At the LDA level, Tl3Ge (P63/mmc) shows a V/N of 25.0 A^3/atom.